Calculated properties

Crystal  Symmetry  Case  Method  Remark  Result
Si–N bond cleavage in the silicon nitride cluster model Si(NH2)3-NHSiH3 by HF with H3PO4 in aqueous solution  -  associative route in 1 M pre-associated etchant with 3 extra explicit solvent waters  LC-ωPBE-D3(BJ)/SMD//B3LYP-D4  this method missed its lab check; the vibrations don't confirm a saddle  Gibbs energy of the first transition state relative to the separated reactants (Si-F forms, 25 °C) 2.2 kJ/mol
amorphous Al2O3 with 7.2 OH per nm²  -  reaction O-H* + BuCHCH2 → O-(BuCHCH2·H)* (BuCHCH2 = 1-hexene), 1.11 nm² cell  optB88-vdW//r2SCAN+rVV10  not checked against measurements; one patch of a glass that a learned potential made; the slab has a lower form  reaction energy (from the separated reactants to the adsorbed products) -1.08 eV
WF6 on clean Pd(111)  -  intact molecule, surface coverage 0.95 nm^-2  r2SCAN+rVV10  -  deformation energy of the surface 0.00 eV; deformation energy of the adsorbate 0.04 eV; interaction energy of the deformed adsorbate and surface -0.60 eV; nonlocal dispersion term of the adsorption energy -0.33 eV
gallium arsenide  F-43m, cubic  ordered substitutional alloy with Y occupying 1/8 of the Ga sites, charge-neutral Ga7YAs8 cell with F-43m symmetry, under [111] uniaxial tensile stress, remaining stresses zero  r²SCAN  -  volume change (at 13.8% tensile strain) 7.9 %; volume change (at 15% tensile strain) 8.9 %
amorphous InGaZnO4 quenched at 270 K/ps  -  Ga atom (bonded to 4 O; to 5 O without the defect; 2.81 Å from the defect) at interstitial H (charge -1; as a hydroxyl; nearest metals Ga at 2.5 Å, Ga at 2.6 Å, Zn at 2.6 Å, In at 2.7 Å and Ga at 2.8 Å)  r²SCAN  such values missed their lab check; a learned potential made the glass; it may ionize in a larger cell; metals trap two of the electrons, and in HSE06 such forms are almost never as stable as charge +1; includes a lasting rearrangement of the glass  quadrupole coupling C_Q of ⁷¹Ga -15.3 MHz; field-gradient asymmetry η 0.51
an As vacancy near the interface of Al2O3 on cation-terminated In0.5Ga0.5As(001)  -  7.9 Å into the In0.5Ga0.5As from interface 2, the lower cation-terminated (001) face of In0.5Ga0.5As against Al2O3, at a site bonded to 2 Ga + 2 In, Fermi level at the VBM of In0.5Ga0.5As, against grey As  HISS  one site in one model; includes a wider rearrangement of the stack; not checked against measurements  formation energy (charge -2) 5.69 eV
polar orthorhombic (Pca21) Hf0.5Zr0.5O2 with Ba on 3.12% of the cation sites and compensating vacancies on 1.56% of the O sites  -  (001) film at +3% biaxial strain, one quasi-random Zr16Hf15BaO63 cell  DFT-LDA  not checked against measurements  mean static permittivity (at fixed strain) 27.1; static permittivity normal to the film (at fixed strain) 27.5; mean optical permittivity 5.29; static permittivity along the long axis a (at fixed strain) 22.9; static permittivity along b (at fixed strain) 31.0; static permittivity along the polar axis c (at fixed strain) 27.5
(100)-(2×1) Si0.5Ge0.5 with one H on each dimer atom  -  etch step (*Si)2(*SiH)GeF + HF(g) → (*Si)2GeF2 + *SiH2 (HF breaking the Ge-Si dimer bond), four-coordinate germanium site, initial bond distances 1.76 Å to fluorine and 2.40, 2.41 and 2.45 Å to silicon, 1.22 nm² cell  transition-state theory on r2SCAN+rVV10  this method missed its lab check on barriers; one random arrangement of the alloy  log10 of the rate of crossing the barrier in s⁻¹ (from the gas at 1 Torr, per free site, 25 °C) -14.4; log10 of the rate of crossing the barrier in s⁻¹ (from the gas at 1 Torr, per free site, 250 °C) -6.9; log10 of the rate of crossing the barrier in s⁻¹ (from the gas at 1 Torr, per free site, 600 °C) -2.7; log10 of the rate constant of crossing the barrier in s⁻¹ (from the adsorbed state, 25 °C) -12.1; log10 of the rate constant of crossing the barrier in s⁻¹ (from the adsorbed state, 250 °C) -1.5; log10 of the rate constant of crossing the barrier in s⁻¹ (from the adsorbed state, 600 °C) 4.2
molybdenum  Im-3m, cubic  fully relaxed (123)[-1-11] shear deformation  r²SCAN  -  strain normal to the plane (at 1.4% shear strain) -0.1 %; strain normal to the plane (at 3.5% shear strain) -0.2 %; strain normal to the plane (at 7% shear strain) -0.2 %; strain normal to the plane (at 10.5% shear strain) 0.0 %; strain normal to the plane (at 14% shear strain) 0.3 %; strain normal to the plane (at 17.5% shear strain) 0.8 %
H3PO4-assisted hydrolysis of the Si–H bond of the silicon cluster model Si(SiH3)3-H in aqueous solution  -  3 more waters included explicitly, 1 mol dm⁻³ etchant, proceeds directly with no adduct  r2SCAN-D4/SMD//B3LYP-D4  this method missed its lab check; the change with temperature is unreliable  log10 of the Eyring rate per bond in s⁻¹ (80 °C, 1 mol/L of etchant) -8.5; log10 of the Eyring rate per bond in s⁻¹ (160 °C, 1 mol/L of etchant) -6.5
Me-amd adsorbed on Al/Co-terminated CoAl(110)  -  Me-amd: N,N'-dimethylacetamidinate  r2SCAN+rVV10//rev-vdW-DF2  the same calculation in rev-vdW-DF2 missed its lab check; the slab's lower magnetic state isn't used  formation energy (against CH4(g), NH3(g) and H2(g)) 3.19 eV
peroxide state of self-trapped holes (charge +2) in amorphous Ga-Zn oxide with cation ratio Ga:Zn = 5:1  -  located within a few Å of an O atom contributing to the VBM, whose bonds were originally 1.83 and 1.84 Å to Ga and 2.01 Å to Zn  r²SCAN  a learned potential made the glass; not checked against measurements, and a related check on crystals missed; one site in one model  transition level below conduction band (+2/0) 2.38 eV; transition level above valence band (+2/0) 0.00 eV
tetragonal PbTiO3(001) film (space group P4mm) between two short-circuited MoO2-terminated SrMoO3(001) electrodes  -  17-cation-layer film, PbO termination, SrMoO3 (cubic perovskite) strained to the film lattice, abrupt monodomain model  LDA on r2SCAN+rVV10 geometries  not checked against measurements; sensitive to the k-mesh; carriers spilled into the film in r2SCAN+rVV10, so barriers and fields reflect a pinned band edge, not the interface  out-of-plane electric field in the film (negative if it opposes the polarization) -2.6 MV/cm
Ta in place of one Si atom in the top plane of the Si-terminated Mo3Si(110) surface  -  -  rev-vdW-DF2  -  height of Ta above the clean surface's top atoms 0.23 Å; displacement of Ta from the lattice site 0.24 Å; distance from Ta to the nearest Mo 2.64 Å; Bader charge of Ta 0.27 e; largest displacement of a host atom 0.08 Å
NiCl2(10-14) surface  -  reaction Ni(NH3)2* + 2 Cl* → Ni vacancy + NiCl2(NH3)2(g) at a top Ni atom (originally bonded to 5 Cl), 1.44 nm² supercell  ωB97M-V//r2SCAN+rVV10  not checked against measurements; another spin state is close in energy  desorption energy of the etch product 3.12 eV
amorphous InZnO_x (In/Zn = 1/1)  -  O atom (neighbours Zn at 1.91 Å (which has 4 O), In at 2.15 Å (5 O), In at 2.19 Å (6 O), In at 2.20 Å (6 O)), quenched structure 3, no defects  LAK ΔSCF on r2SCAN geometries  not checked against measurements; a learned potential made the glass  core-level O 1s binding-energy shift (relative to its element's mean in the defect-free film) 0.23 eV